Formula  Space group  Case  Method  Remark  E_ads(O) − E_ads(OOH) (r²SCAN) [eV]
LiNi4Cu7  P-1  -  r2SCAN meta-GGA  -  -2.86
RhAgTe4  #14  slab: large  r2SCAN meta-GGA  −2.51 eV on another face  -1.89